Calculated properties

crystal & space group & theory & result \\
\hline
In2V2O7 & Fd-3m & r2SCAN+U, with HSE06's ε∞ & highest optical phonon frequency for q → 0 including the nonanalytic term 780 cm⁻¹ \\
Sr2Mn(OH)6 & P21/c, monoclinic & r2SCAN+U, with HSE06's ε∞ & highest optical phonon frequency for q → 0 including the nonanalytic term 3734 cm⁻¹; birefringence in the static limit 1.37 \\
Pb2CoWO6 & C2/m & r2SCAN+U, with HSE06's ε∞ & highest optical phonon frequency for q → 0 including the nonanalytic term 813 cm⁻¹ \\
wolframite-type manganese tungsten oxide & - & r2SCAN+U+rVV10, with HSE06's ε∞ & highest optical phonon frequency for q → 0 including the nonanalytic term 889 cm⁻¹; summed width of the hyperbolic frequency windows 618 cm⁻¹ \\
CaPrCrO4 & Cmc21, orthorhombic & r2SCAN+U, with HSE06's ε∞ & highest optical phonon frequency for q → 0 including the nonanalytic term 808 cm⁻¹ \\
Ba2Mo3O10 & C2/m, monoclinic & r2SCAN+U, with HSE06's ε∞ & highest optical phonon frequency for q → 0 including the nonanalytic term 874 cm⁻¹; width of the range with a negative dielectric constant within the 770–1250 cm⁻¹ window 0 cm⁻¹ \\
Ca4MnO5 & I4/m, tetragonal & r2SCAN+U, with HSE06's ε∞ & highest optical phonon frequency for q → 0 including the nonanalytic term 581 cm⁻¹; inverse effective dielectric constant (1/ε_∞ − 1/ε_0) 0.255 \\
Mn4O7 & P-1, triclinic & r2SCAN, with HSE06's ε∞ & highest optical phonon frequency for q → 0 including the nonanalytic term 818 cm⁻¹; birefringence in the static limit 0.564 \\
Gd2W4O15 & P21/c, monoclinic & r2SCAN+U, with HSE06's ε∞ & highest optical phonon frequency for q → 0 including the nonanalytic term 1012 cm⁻¹; refractive index for light polarised along the slowest principal axis 1.80 \\
Ni2Mn3O8 & C2/m, monoclinic & r2SCAN+U, with HSE06's ε∞ & highest optical phonon frequency for q → 0 including the nonanalytic term 738 cm⁻¹; birefringence in the static limit 0.71 \\
PbVO3 & P4mm, tetragonal & r2SCAN, with HSE06's ε∞ & highest optical phonon frequency for q → 0 including the nonanalytic term 981 cm⁻¹; refractive index for light polarised along the slowest principal axis 2.28 \\
ZnCoSi2O6 & C2/c, monoclinic & r2SCAN+U, with HSE06's ε∞ & highest optical phonon frequency for q → 0 including the nonanalytic term 1125 cm⁻¹; birefringence in the static limit 0.427 \\
Mn3O4 & I41/amd & r2SCAN, with HSE06's ε∞ & highest optical phonon frequency for q → 0 including the nonanalytic term 708 cm⁻¹; birefringence in the static limit 0.0758 \\
NaCaMgFeSi4O12 & C2, monoclinic & r2SCAN+U, with HSE06's ε∞ & highest optical phonon frequency for q → 0 including the nonanalytic term 1140 cm⁻¹ \\
Mn3Nb6O11 & P-3m1, trigonal & r2SCAN+U, with HSE06's ε∞ & highest optical phonon frequency for q → 0 including the nonanalytic term 689 cm⁻¹; refractive index for light polarised along the slowest principal axis 2.70 \\
Na3Nb4O12 & P1, triclinic & r2SCAN, with HSE06's ε∞ & highest optical phonon frequency for q → 0 including the nonanalytic term 954 cm⁻¹; width of the range with a negative dielectric constant within the 770–1250 cm⁻¹ window 20 cm⁻¹ \\